Simulation summary

We ran r²SCAN on an In atom (bonded to 5 O; to 6 O without the defect; 2.43 Å from the defect) at an O vacancy (charge +2; the missing O was bonded to 1 In and 2 Ga; nearest metals Ga at 1.9 Å, Ga at 2.0 Å, In at 2.4 Å, Ga at 3.3 Å and Ga at 3.5 Å) in amorphous InGaZnO4 of low density (4.75 g/cm³) (remark: such values missed their lab check, which had only other elements; a learned potential made the glass) and found that its ¹¹⁵In NQCC (C_Q) is -69 MHz and its η (EFG) is 0.71.